Simulation summary

BaCa3Ni2 (C2/m) | r2SCAN+rVV10 | calculated single-layer band gap 0.00 eV
PdSbSe4 (C2/m) | r2SCAN+rVV10 | calculated single-layer band gap 0.00 eV
C3H3F3NNaO3S (Pnma, No. 62) | DFT-HSE06 | calculated single-layer band gap 7.03 eV
GaSe2 (Pm, No. 6) | DFT-HSE06 | calculated single-layer band gap 1.21 eV
Bi4As2Se3 (P-3m1, No. 164) | DFT-HSE06 | calculated single-layer band gap 0.82 eV
Ga2S3 (R-3m, No. 166) | DFT-HSE06 | calculated single-layer band gap 1.32 eV
ScSBr (Pmmn) | DFT-HSE06 | calculated single-layer band gap 3.21 eV
MgPu2Br6 (C2/m) | DFT-HSE06 | calculated single-layer band gap 1.24 eV
Ba6Ag2Ga (Fmmm, No. 69) | r2SCAN+rVV10 | calculated single-layer band gap 0.00 eV
Ge2O3(SO4) (Pmn21) | DFT-HSE06 | calculated single-layer band gap 5.53 eV
C6H10CdN4O8S2 (P21/c, No. 14) | DFT-HSE06 | calculated single-layer band gap 5.99 eV
NaB3H8 (Pmmn, No. 59) | DFT-HSE06 | calculated single-layer band gap 6.99 eV